Computed values

r2SCAN gives Ni on C's site in C (Fd-3m) (in its lowest form at each charge) a relaxation volume ΔV_rel of the -1 charge state, Fermi energy at the valence band edge of 9.0 Å3, a ΔV_rel (q = -1, EF = EC) of 8.1 Å3, a biaxial strain coefficient of the formation energy ((001) plane, tensile strain positive) in charge state -1, Fermi energy at the valence-band maximum of -450 meV/% and a strain sensitivity of the charged-state formation energy at the VBM, q = -1, uniaxial tensile stress along [110], signed per unit tensile strain of -222 meV/%.

HSE06 gives C replacing Al in α-Al2O3 (R-3c, no. 167) (lowest formation energy configuration for each q) (remark: not checked against measurements) a relaxation volume ΔV_rel of the +1 charge state, Fermi energy at the valence band edge of 2.3 Å3, a ΔV_rel (q = +1, EF = EC) of 10.5 Å3, a biaxial strain coefficient of the formation energy ((001) plane, tensile strain positive) in charge state +1, Fermi energy at the valence-band maximum of 133 meV/% and a strain sensitivity of the charged-state formation energy at the VBM, q = +1, uniaxial tensile stress along [100], signed per unit tensile strain of 47 meV/%.

DD-r²SCAN gives Si on Al's site next to interstitial N in wurtzite AlN (P63mc) (in its lowest form at each charge) (remark: not checked against measurements) a V_rel (q = 0) of 6.8 Å3, a formation energy sensitivity to equibiaxial tensile strain in the (001) plane for the defect with charge 0, ∂E_form/∂ε of -197 meV/%, a strain derivative of the defect formation energy for uniaxial stress along [100] (tensile strain positive), charge state 0, minimum over defect orientations of -121 meV/% and a strain derivative of the defect formation energy for uniaxial stress along [100] (tensile strain positive), charge state 0, maximum over defect orientations of 31 meV/%.

r2SCAN gives a substitutional Zn dopant in Mo (Im-3m, no. 229) (remark: the same calculation in PBEsol missed its lab check) a relaxation volume ΔV_rel of -1.8 Å3, a strain derivative of the formation energy under tensile biaxial strain in the (110) plane of 34 meV/% and a strain coefficient of the formation energy for uniaxial stress along [100], tension positive of 16 meV/%.

DD-r²SCAN gives Zn replacing Cu in cuprite Cu2O (lowest formation energy configuration for each q) (remark: not checked against measurements) a V_rel (q = 0) of 2.3 Å3.

HSE06 gives a pair made of a vacancy on the O sublattice and B replacing Si in α-quartz SiO2 (lowest formation energy configuration for each q) (remark: not checked against measurements) a V_rel (q = 0) of -9.1 Å3.

HSE06 gives W replacing Si in 3C-SiC (F-43m, no. 216) (lowest formation energy configuration for each q) (remark: not checked against measurements) a V_rel (q = 0) of 8.0 Å3, a formation energy sensitivity to equibiaxial tensile strain in the (001) plane for the defect with charge 0, ∂E_form/∂ε of -153 meV/% and a slope of defect formation energy vs. axial tensile strain, uniaxial stress in the [110] direction, q = 0 of -81 meV/%.

r2SCAN gives a substitutional Nb dopant in Si-I (lowest formation energy configuration for each q) a relaxation volume ΔV_rel of the +1 charge state, Fermi energy at the valence band edge of 0.8 Å3, a ΔV_rel (q = +1, EF = EC) of -2.1 Å3, a biaxial strain coefficient of the formation energy ((001) plane, tensile strain positive) in charge state +1, Fermi energy at the valence-band maximum of -6 meV/%, a strain derivative of the defect formation energy for uniaxial stress along [110] (tensile strain positive), charge state +1, EF at the VBM, minimum over defect orientations of -60 meV/% and an upper limit over orientations of the formation energy vs. tensile strain slope, uniaxial stress along [110], charge +1, Fermi energy at the valence band edge of 55 meV/%.

DD-r²SCAN predicts that Li on Zn's site next to interstitial H in InGaZnO4 (P2/m) (with its cations ordered, in its lowest form at each charge) (remark: not checked against measurements) has a relaxation volume ΔV_rel of the +1 charge state, Fermi energy at the valence band edge of 3.3 Å3 and a ΔV_rel (q = +1, EF = EC) of 7.0 Å3.

HSE06 predicts that Ti replacing Hf in hafnon (HfSiO4) (lowest formation energy configuration for each q) (remark: not checked against measurements) has a relaxation volume ΔV_rel of the -2 charge state, Fermi energy at the valence band edge of 6.8 Å3 and a ΔV_rel (q = -2, EF = EC) of -1.1 Å3.

HSE06 gives Pd at an interstitial site in monoclinic ZrO2 (ground-state configuration along the migration path) (remark: not checked against measurements) a V_rel (q = 0) of 8.8 Å3.

r2SCAN predicts that Pt replacing Ta in TaSi2 (P6_222, no. 180) has a defect relaxation volume (243-site supercell) of -1.4 Å3, a d_min(defect–Si) of 2.61 angstrom and a net atomic charge of the Pt defect atom from Bader analysis of -1.04 e.

HSE06 gives Na replacing In in c-In2O3 (lowest formation energy configuration for each q) (remark: not checked against measurements) a V_rel (q = 0) of 2.7 Å3, a min. slope of formation energy vs. (001) biaxial tensile strain across orientational variants of the defect, charge 0 of -98 meV/%, a maximum dE_f/dε over defect orientations for biaxial tensile strain in the (001) plane, charge state 0 of 92 meV/%, a strain derivative of the defect formation energy for uniaxial stress along [110] (tensile strain positive), charge state 0, minimum over defect orientations of -33 meV/% and a strain derivative of the defect formation energy for uniaxial stress along [110] (tensile strain positive), charge state 0, maximum over defect orientations of 74 meV/%.

HSE06 predicts that Zn at an interstitial site in sinoite (Si2N2O) (ground-state configuration along the migration path) (remark: not checked against measurements) has a V_rel (q = 0) of 11.5 Å3.

PBEsol predicts that a pair made of a lattice vacancy and a substitutional Zn dopant in fcc Cu (ground-state configuration along the migration path) (remark: a rival form or path lies close; this method missed its lab check) has a relaxation volume ΔV_rel of -2.2 Å3.

r2SCAN predicts that N on O's site next to a vacancy of O in wurtzite ZnO (P63mc) (in its lowest form at each charge) (remark: not checked against measurements) has a relaxation volume ΔV_rel of the +2 charge state, Fermi energy at the valence band edge of 14.2 Å3, a ΔV_rel (q = +2, EF = EC) of 17.5 Å3, a biaxial strain coefficient of the formation energy ((001) plane, tensile strain positive) in charge state +2, Fermi energy at the valence-band maximum of -150 meV/%, a strain derivative of the defect formation energy for uniaxial stress along [100] (tensile strain positive), charge state +2, EF at the VBM, minimum over defect orientations of -54 meV/% and an upper limit over orientations of the formation energy vs. tensile strain slope, uniaxial stress along [100], charge +2, Fermi energy at the valence band edge of -11 meV/%.

RPBE gives a substitutional Ru dopant in alpha-Ti (P6_3/mmc, no. 194) (remark: the same calculation in PBEsol missed its lab check) a relaxation volume ΔV_rel of -4.5 Å3, a strain derivative of the formation energy under tensile biaxial strain in the (001) plane of 17 meV/%, a lowest slope of formation energy vs. tensile strain among defect orientations, uniaxial stress along [100] of -56 meV/% and a maximum ∂E_form/∂ε over orientations, uniaxial tension along [100] with lateral relaxation of 36 meV/%.

DD-r²SCAN gives Co on Ge's site in diamond-cubic Ge (Fd-3m) (in its lowest form at each charge) a relaxation volume ΔV_rel of the -2 charge state, Fermi energy at the valence band edge of -1.3 Å3, a ΔV_rel (q = -2, EF = EC) of -16.8 Å3, a biaxial strain coefficient of the formation energy ((001) plane, tensile strain positive) in charge state -2, Fermi energy at the valence-band maximum of 8 meV/% and a strain sensitivity of the charged-state formation energy at the VBM, q = -2, uniaxial tensile stress along [110], signed per unit tensile strain of 4 meV/%.

r2SCAN gives interstitial H next to interstitial N in wurtzite GaN (P63mc) (in its lowest form at each charge) (remark: not checked against measurements) a relaxation volume ΔV_rel of the +1 charge state, Fermi energy at the valence band edge of 14.4 Å3, a ΔV_rel (q = +1, EF = EC) of 20.2 Å3, a biaxial strain coefficient of the formation energy ((001) plane, tensile strain positive) in charge state +1, Fermi energy at the valence-band maximum of -309 meV/%, a strain derivative of the defect formation energy for uniaxial stress along [100] (tensile strain positive), charge state +1, EF at the VBM, minimum over defect orientations of -147 meV/% and an upper limit over orientations of the formation energy vs. tensile strain slope, uniaxial stress along [100], charge +1, Fermi energy at the valence band edge of -44 meV/%.

r2SCAN predicts that Sb replacing N in beta-Si3N4 (lowest formation energy configuration for each q) (remark: not checked against measurements) has a relaxation volume ΔV_rel of the -2 charge state, Fermi energy at the valence band edge of 15.1 Å3, a ΔV_rel (q = -2, EF = EC) of 10.5 Å3, a biaxial strain coefficient of the formation energy ((001) plane, tensile strain positive) in charge state -2, Fermi energy at the valence-band maximum of -221 meV/%, a strain derivative of the defect formation energy for uniaxial stress along [100] (tensile strain positive), charge state -2, EF at the VBM, minimum over defect orientations of -164 meV/% and an upper limit over orientations of the formation energy vs. tensile strain slope, uniaxial stress along [100], charge -2, Fermi energy at the valence band edge of 67 meV/%.

RPBE gives O at an interstitial site in fcc Rh (ground-state configuration along the migration path) (remark: the same calculation in PBEsol missed its lab check) a relaxation volume ΔV_rel of 12.5 Å3.

HSE06 predicts that W replacing Hf in monoclinic HfO2 (P2_1/c, no. 14) (lowest formation energy configuration for each q) (remark: not checked against measurements) has a V_rel (q = 0) of -2.8 Å3.

r2SCAN gives a vacancy on the Al sublattice in Ru2Al3 (I4/mmm, no. 139) (Wyckoff site with 4 equivalent positions per conventional cell, point symmetry 4mm) a defect relaxation volume (125-site supercell) of -6.2 Å3.

r2SCAN gives Hg replacing Ga in monoclinic Ga2O3 (lowest formation energy configuration for each q) (remark: not checked against measurements) a V_rel (q = 0) of 11.4 Å3.